- amorphous SiO2 with 4.1 OH/nm², bis(ethylcyclopentadienyl)ruthenium adsorbed on a full inhibitor layer of butyl(dimethylamino)dimethylsilane (bound by SiMe2(nBu)(NMe2) + H* → SiC6H15* + C2H7N; 2.1 per nm²), less one molecule per cell,, supercell area of 1.45 nm²: optB88-vdW//r2SCAN+rVV10 (remark: not checked against measurements; one patch of a glass that a learned potential made; the slab has a lower form) energy change on adsorption of the intact molecule (negative if bound) -1.40 eV